[HSE06 on r2SCAN geometries] InGaZnO4 in the amorphous phase, Zn atom (with a share of the trapped electrons; neighbours O at 2.02, 2.02 and 2.03 Å; nearest metal In at 2.50 Å; 5.41 Å from the defect) at an O vacancy holding one H (charge -1; as H on metal; the missing O was bonded to 1 In and 3 Zn; nearest metals Zn at 1.7 Å, Zn at 1.9 Å, Zn at 2.6 Å, In at 3.1 Å and Ga at 3.3 Å) (remark: such values missed their lab check; a learned potential made the glass; metals trap two of the electrons, and in HSE06 such forms are almost never as stable as charge +1): C_Q (e²qQ/h) of ⁶⁷Zn = 21.0 MHz, quadrupolar asymmetry parameter η_Q = 0.51